Relaxed structures from a DFT study of HfC (Fm-3m); in tension along [111]

They can include metastable forms, forms that only their symmetry keeps from distorting, and reference structures, such as a clean host or a free molecule. Many lattices were held, and may come from another functional.

The crystal (HfC), relaxed in r2SCAN with its tensile strain held at 1% and its other strains free:
{"group": "R-3m", "cell": {"a": 3.275, "c": 8.118}, "sites": [["C", "3b", 0, 0, 0.5], ["Hf", "3a", 0, 0, 0]]}

The crystal (HfC), relaxed in r2SCAN with its tensile strain held at 2.5% and its other strains free:
{"group": "R-3m", "cell": {"a": 3.266, "c": 8.239}, "sites": [["C", "3b", 0, 0, 0.5], ["Hf", "3a", 0, 0, 0]]}

The crystal (HfC), relaxed in r2SCAN with its tensile strain held at 5% and its other strains free:
{"group": "R-3m", "cell": {"a": 3.253, "c": 8.44}, "sites": [["C", "3b", 0, 0, 0.5], ["Hf", "3a", 0, 0, 0]]}

The crystal (HfC), relaxed in r2SCAN with its tensile strain held at 7.5% and its other strains free:
{"group": "R-3m", "cell": {"a": 3.242, "c": 8.641}, "sites": [["C", "3b", 0, 0, 0.5], ["Hf", "3a", 0, 0, 0]]}

The crystal (HfC), relaxed in r2SCAN with its tensile strain held at 10% and its other strains free:
{"group": "R-3m", "cell": {"a": 3.232, "c": 8.842}, "sites": [["C", "3b", 0, 0, 0.5], ["Hf", "3a", 0, 0, 0]]}

The crystal (HfC), relaxed in r2SCAN with its tensile strain held at 12.5% and its other strains free:
{"group": "R-3m", "cell": {"a": 3.223, "c": 9.043}, "sites": [["C", "3b", 0, 0, 0.5], ["Hf", "3a", 0, 0, 0]]}

The crystal (HfC), relaxed in r2SCAN with its tensile strain held at 15% and its other strains free:
{"group": "R-3m", "cell": {"a": 3.215, "c": 9.244}, "sites": [["C", "3b", 0, 0, 0.5], ["Hf", "3a", 0, 0, 0]]}

The crystal (HfC), relaxed in r2SCAN with its tensile strain held at 17.5% and its other strains free:
{"group": "R-3m", "cell": {"a": 3.206, "c": 9.445}, "sites": [["C", "3b", 0, 0, 0.5], ["Hf", "3a", 0, 0, 0]]}

The crystal (HfC), relaxed in r2SCAN with its tensile strain held at 20% and its other strains free:
{"group": "R-3m", "cell": {"a": 3.197, "c": 9.646}, "sites": [["C", "3b", 0, 0, 0.5], ["Hf", "3a", 0, 0, 0]]}

The crystal (HfC), relaxed in r2SCAN with its tensile strain held at 22.5% and its other strains free:
{"group": "R-3m", "cell": {"a": 3.186, "c": 9.847}, "sites": [["C", "3b", 0, 0, 0.5], ["Hf", "3a", 0, 0, 0]]}

The crystal (HfC), relaxed in r2SCAN with its tensile strain held at 25% and its other strains free:
{"group": "R-3m", "cell": {"a": 3.178, "c": 10.048}, "sites": [["C", "3b", 0, 0, 0.5], ["Hf", "3a", 0, 0, 0]]}

The crystal (HfC), relaxed in r2SCAN with its tensile strain held at 27.5% and its other strains free:
{"group": "R-3m", "cell": {"a": 3.17, "c": 10.249}, "sites": [["C", "3b", 0, 0, 0.5], ["Hf", "3a", 0, 0, 0]]}

The crystal (HfC), relaxed in r2SCAN with its tensile strain held at 30% and its other strains free:
{"group": "R-3m", "cell": {"a": 3.161, "c": 10.449}, "sites": [["C", "3b", 0, 0, 0.5], ["Hf", "3a", 0, 0, 0]]}

The crystal (HfC), relaxed in r2SCAN with its tensile strain held at 32.5% and its other strains free:
{"group": "R-3m", "cell": {"a": 3.151, "c": 10.65}, "sites": [["C", "3b", 0, 0, 0.5], ["Hf", "3a", 0, 0, 0]]}

The crystal (HfC), relaxed in r2SCAN with its tensile strain held at 37.5% and its other strains free:
{"group": "R-3m", "cell": {"a": 3.128, "c": 11.052}, "sites": [["C", "3b", 0, 0, 0.5], ["Hf", "3a", 0, 0, 0]]}

The crystal (HfC), relaxed in r2SCAN with its tensile strain held at 40% and its other strains free:
{"group": "R-3m", "cell": {"a": 3.113, "c": 11.253}, "sites": [["C", "3b", 0, 0, 0.5], ["Hf", "3a", 0, 0, 0]]}

The crystal (HfC), relaxed in r2SCAN with its tensile strain held at 35% and its other strains free:
{"group": "R-3m", "cell": {"a": 3.14, "c": 10.851}, "sites": [["C", "3b", 0, 0, 0.5], ["Hf", "3a", 0, 0, 0]]}

The crystal (HfC), relaxed in PBEsol with its tensile strain held at 1% and its other strains free:
{"group": "R-3m", "cell": {"a": 3.254, "c": 8.069}, "sites": [["C", "3b", 0, 0, 0.5], ["Hf", "3a", 0, 0, 0]]}

The crystal (HfC), relaxed in PBEsol with its tensile strain held at 2.5% and its other strains free:
{"group": "R-3m", "cell": {"a": 3.245, "c": 8.189}, "sites": [["C", "3b", 0, 0, 0.5], ["Hf", "3a", 0, 0, 0]]}

The crystal (HfC), relaxed in PBEsol with its tensile strain held at 5% and its other strains free:
{"group": "R-3m", "cell": {"a": 3.23, "c": 8.389}, "sites": [["C", "3b", 0, 0, 0.5], ["Hf", "3a", 0, 0, 0]]}

The crystal (HfC), relaxed in PBEsol with its tensile strain held at 7.5% and its other strains free:
{"group": "R-3m", "cell": {"a": 3.217, "c": 8.588}, "sites": [["C", "3b", 0, 0, 0.5], ["Hf", "3a", 0, 0, 0]]}

The crystal (HfC), relaxed in PBEsol with its tensile strain held at 10% and its other strains free:
{"group": "R-3m", "cell": {"a": 3.205, "c": 8.788}, "sites": [["C", "3b", 0, 0, 0.5], ["Hf", "3a", 0, 0, 0]]}

The crystal (HfC), relaxed in PBEsol with its tensile strain held at 12.5% and its other strains free:
{"group": "R-3m", "cell": {"a": 3.194, "c": 8.988}, "sites": [["C", "3b", 0, 0, 0.5], ["Hf", "3a", 0, 0, 0]]}

The crystal (HfC), relaxed in PBEsol with its tensile strain held at 15% and its other strains free:
{"group": "R-3m", "cell": {"a": 3.184, "c": 9.188}, "sites": [["C", "3b", 0, 0, 0.5], ["Hf", "3a", 0, 0, 0]]}

The crystal (HfC), relaxed in PBEsol with its tensile strain held at 17.5% and its other strains free:
{"group": "R-3m", "cell": {"a": 3.173, "c": 9.387}, "sites": [["C", "3b", 0, 0, 0.5], ["Hf", "3a", 0, 0, 0]]}

The crystal (HfC), relaxed in PBEsol with its tensile strain held at 20% and its other strains free:
{"group": "R-3m", "cell": {"a": 3.161, "c": 9.587}, "sites": [["C", "3b", 0, 0, 0.5], ["Hf", "3a", 0, 0, 0]]}

The crystal (HfC), relaxed in PBEsol with its tensile strain held at 22.5% and its other strains free:
{"group": "R-3m", "cell": {"a": 3.153, "c": 9.787}, "sites": [["C", "3b", 0, 0, 0.5], ["Hf", "3a", 0, 0, 0]]}

The crystal (HfC), relaxed in PBEsol with its tensile strain held at 25% and its other strains free:
{"group": "R-3m", "cell": {"a": 3.143, "c": 9.987}, "sites": [["C", "3b", 0, 0, 0.5], ["Hf", "3a", 0, 0, 0]]}

The crystal (HfC), relaxed in PBEsol with its tensile strain held at 27.5% and its other strains free:
{"group": "R-3m", "cell": {"a": 3.134, "c": 10.186}, "sites": [["C", "3b", 0, 0, 0.5], ["Hf", "3a", 0, 0, 0]]}

The crystal (HfC), relaxed in PBEsol with its tensile strain held at 30% and its other strains free:
{"group": "R-3m", "cell": {"a": 3.125, "c": 10.386}, "sites": [["C", "3b", 0, 0, 0.5], ["Hf", "3a", 0, 0, 0]]}

The crystal (HfC), relaxed in PBEsol with its tensile strain held at 32.5% and its other strains free:
{"group": "R-3m", "cell": {"a": 3.114, "c": 10.586}, "sites": [["C", "3b", 0, 0, 0.5], ["Hf", "3a", 0, 0, 0]]}

The crystal (HfC), relaxed in PBEsol with its tensile strain held at 37.5% and its other strains free:
{"group": "R-3m", "cell": {"a": 3.088, "c": 10.985}, "sites": [["C", "3b", 0, 0, 0.5], ["Hf", "3a", 0, 0, 0]]}

The crystal (HfC), relaxed in PBEsol with its tensile strain held at 40% and its other strains free:
{"group": "R-3m", "cell": {"a": 3.066, "c": 11.185}, "sites": [["C", "3b", 0, 0, 0.5], ["Hf", "3a", 0, 0, 0]]}

The crystal (HfC), relaxed in PBEsol with its tensile strain held at 35% and its other strains free:
{"group": "R-3m", "cell": {"a": 3.101, "c": 10.785}, "sites": [["C", "3b", 0, 0, 0.5], ["Hf", "3a", 0, 0, 0]]}

The crystal (HfC), relaxed in RPBE with its tensile strain held at 1% and its other strains free:
{"group": "R-3m", "cell": {"a": 3.303, "c": 8.188}, "sites": [["C", "3b", 0, 0, 0.5], ["Hf", "3a", 0, 0, 0]]}

The crystal (HfC), relaxed in RPBE with its tensile strain held at 2.5% and its other strains free:
{"group": "R-3m", "cell": {"a": 3.294, "c": 8.31}, "sites": [["C", "3b", 0, 0, 0.5], ["Hf", "3a", 0, 0, 0]]}

The crystal (HfC), relaxed in RPBE with its tensile strain held at 5% and its other strains free:
{"group": "R-3m", "cell": {"a": 3.281, "c": 8.513}, "sites": [["C", "3b", 0, 0, 0.5], ["Hf", "3a", 0, 0, 0]]}

The crystal (HfC), relaxed in RPBE with its tensile strain held at 7.5% and its other strains free:
{"group": "R-3m", "cell": {"a": 3.269, "c": 8.715}, "sites": [["C", "3b", 0, 0, 0.5], ["Hf", "3a", 0, 0, 0]]}

The crystal (HfC), relaxed in RPBE with its tensile strain held at 10% and its other strains free:
{"group": "R-3m", "cell": {"a": 3.259, "c": 8.918}, "sites": [["C", "3b", 0, 0, 0.5], ["Hf", "3a", 0, 0, 0]]}

The crystal (HfC), relaxed in RPBE with its tensile strain held at 12.5% and its other strains free:
{"group": "R-3m", "cell": {"a": 3.249, "c": 9.121}, "sites": [["C", "3b", 0, 0, 0.5], ["Hf", "3a", 0, 0, 0]]}

The crystal (HfC), relaxed in RPBE with its tensile strain held at 15% and its other strains free:
{"group": "R-3m", "cell": {"a": 3.241, "c": 9.323}, "sites": [["C", "3b", 0, 0, 0.5], ["Hf", "3a", 0, 0, 0]]}

The crystal (HfC), relaxed in RPBE with its tensile strain held at 17.5% and its other strains free:
{"group": "R-3m", "cell": {"a": 3.232, "c": 9.526}, "sites": [["C", "3b", 0, 0, 0.5], ["Hf", "3a", 0, 0, 0]]}

The crystal (HfC), relaxed in RPBE with its tensile strain held at 20% and its other strains free:
{"group": "R-3m", "cell": {"a": 3.221, "c": 9.729}, "sites": [["C", "3b", 0, 0, 0.5], ["Hf", "3a", 0, 0, 0]]}

The crystal (HfC), relaxed in RPBE with its tensile strain held at 22.5% and its other strains free:
{"group": "R-3m", "cell": {"a": 3.213, "c": 9.931}, "sites": [["C", "3b", 0, 0, 0.5], ["Hf", "3a", 0, 0, 0]]}

The crystal (HfC), relaxed in RPBE with its tensile strain held at 25% and its other strains free:
{"group": "R-3m", "cell": {"a": 3.205, "c": 10.134}, "sites": [["C", "3b", 0, 0, 0.5], ["Hf", "3a", 0, 0, 0]]}

The crystal (HfC), relaxed in RPBE with its tensile strain held at 27.5% and its other strains free:
{"group": "R-3m", "cell": {"a": 3.197, "c": 10.337}, "sites": [["C", "3b", 0, 0, 0.5], ["Hf", "3a", 0, 0, 0]]}

The crystal (HfC), relaxed in RPBE with its tensile strain held at 30% and its other strains free:
{"group": "R-3m", "cell": {"a": 3.188, "c": 10.539}, "sites": [["C", "3b", 0, 0, 0.5], ["Hf", "3a", 0, 0, 0]]}

The crystal (HfC), relaxed in RPBE with its tensile strain held at 32.5% and its other strains free:
{"group": "R-3m", "cell": {"a": 3.179, "c": 10.742}, "sites": [["C", "3b", 0, 0, 0.5], ["Hf", "3a", 0, 0, 0]]}

The crystal (HfC), relaxed in RPBE with its tensile strain held at 37.5% and its other strains free:
{"group": "R-3m", "cell": {"a": 3.158, "c": 11.147}, "sites": [["C", "3b", 0, 0, 0.5], ["Hf", "3a", 0, 0, 0]]}

The crystal (HfC), relaxed in RPBE with its tensile strain held at 40% and its other strains free:
{"group": "R-3m", "cell": {"a": 3.144, "c": 11.35}, "sites": [["C", "3b", 0, 0, 0.5], ["Hf", "3a", 0, 0, 0]]}

The crystal (HfC), relaxed in RPBE with its tensile strain held at 35% and its other strains free:
{"group": "R-3m", "cell": {"a": 3.169, "c": 10.945}, "sites": [["C", "3b", 0, 0, 0.5], ["Hf", "3a", 0, 0, 0]]}
